Calculated properties

Within binary-encounter-Bethe (BEB) theory on Hartree-Fock orbitals with an ωB97M-V threshold, gaseous CoOF (name: fluorooxocobalt) (remark: not checked against measurements; its ionization threshold is unsure) is found to have a total electron-impact ionization cross section at 12 eV of 0.00661 Å². gaseous GaCl3(SMe2) (name: trichloro(dimethyl sulfide)gallium) was studied in binary-encounter-Bethe (BEB) theory on G0W0 levels//ωB97X-D3(BJ) (remark: not checked against measurements), where its total electron-impact ionization cross section at 12 eV equals 0.472 Å², its total electron-impact ionization cross section at 15 eV equals 3.27 Å², its total electron-impact ionization cross section at 20 eV equals 8.58 Å², its total electron-impact ionization cross section at 30 eV equals 15.8 Å², its total electron-impact ionization cross section at 50 eV equals 21.4 Å² and its total electron-impact ionization cross section at 70 eV equals 22.4 Å². gaseous SnCl2Br2 (name: dibromodichlorotin) was studied in binary-encounter-Bethe (BEB) theory on G0W0 levels//ωB97X-D3(BJ) (remark: not checked against measurements), where its total electron-impact ionization cross section at 12 eV equals 0.200 Å², its total electron-impact ionization cross section at 15 eV equals 2.91 Å², its total electron-impact ionization cross section at 20 eV equals 7.70 Å², its total electron-impact ionization cross section at 30 eV equals 13.6 Å², its total electron-impact ionization cross section at 50 eV equals 17.8 Å² and its total electron-impact ionization cross section at 70 eV equals 18.1 Å². gaseous CCl2Br2 (name: dibromodichloromethane) was studied in binary-encounter-Bethe (BEB) theory on G0W0 levels//ωB97X-D3(BJ) (remark: not checked against measurements), where its total electron-impact ionization cross section at 12 eV equals 0.469 Å², its total electron-impact ionization cross section at 15 eV equals 2.90 Å², its total electron-impact ionization cross section at 20 eV equals 6.98 Å², its total electron-impact ionization cross section at 30 eV equals 12.3 Å², its total electron-impact ionization cross section at 50 eV equals 16.3 Å² and its total electron-impact ionization cross section at 70 eV equals 16.8 Å².